First-principles data

Formula	Symmetry	System	Theory	Result
KAl<sub>5</sub>Sb<sub>4</sub>Te<sub>2</sub>	I-4m2	-	HSE	calculated energy band gap 1.74 eV
KIr2B2	I4/mmm	(001) surface, another cut	r2SCAN+rVV10	surface energy per unit area 0.83 J/m²
Th<sub>2</sub>V<sub>2</sub>O<sub>9</sub>	Cmce	-	r2SCAN+U	atomic volume 18.2 Å³/atom
Cd<sub>3</sub>B<sub>4</sub>O<sub>9</sub>	Cmm2	-	a calculation of effective masses (r2SCAN on HSE06's structure, without spin-orbit coupling)	electron density-of-states effective mass 0.43 m₀; hole density-of-states effective mass 11.86 m₀; average hole effective mass 5.32 m₀; minimum energy separation to the next conduction band for states near the CBM 1.40 eV; electron effective mass in the lightest direction 0.37 m₀; electron effective mass in the heaviest direction 0.48 m₀